Computed values

Crystal & Space group & System & Theory & Remark & Result & experiment \\
\hline
AlFe2GaRh2Ti2 & P-4m2 & - & PBEsol & - & bulk elastic modulus 217 GPa & - \\
calcium zirconate & P4/mbm & - & HSE06 & - & formation energy from the elements -3.40 eV atom⁻¹ & CaZrO3 (perovskite, Pnma): formation enthalpy = -1766.9 kJ/mol (298.15 K) \\
N2RbV & Fd-3m & keeping the CsVN2 lattice & PET-MAD-S 1.6 (machine-learned potential) & - & modulus of rigidity (Hill average) 40.92 GPa; Young's modulus (Voigt–Reuss–Hill average) 107.9 GPa; second-order elastic constant C11 129.7 GPa; second-order elastic constant C12 83.30 GPa; second-order elastic constant C44 59.80 GPa; ν (Hill average) 0.318 & - \\
Be3Se4Te2Zn3 & P3m1 & - & SevenNet-0 (machine-learned potential) & - & modulus of rigidity (Hill average) 22.33 GPa; Young's modulus (Voigt–Reuss–Hill average) 59.80 GPa; second-order elastic constant C11 95.11 GPa; second-order elastic constant C12 48.45 GPa; second-order elastic constant C13 41.00 GPa; second-order elastic constant C33 107.0 GPa & - \\
Al6TiW & C2/m & -1% strain applied along the [100] axis & EAM (force field) & doubtful: it relaxed to a cell whose proportions differ from the given one's by over 8% & energy difference ΔE with respect to the unstrained lattice 0.322 meV/atom; uniaxial normal stress (compression negative) -0.638 GPa & - \\
Ba2IrPtSe6 & Fm-3m & - & LAK & - & electronic density of states near the Fermi level (within about 0.2 eV) 1.127 states/eV per atom & - \\
Cd3Pb2S6Sn & P3m1 & - & PET-OMAD-S (machine-learned potential) & - & bulk elastic modulus 65 GPa & - \\
InGa4P2As3 & Imm2 & - & LDA & - & electron band mass 0.03 m_e & - \\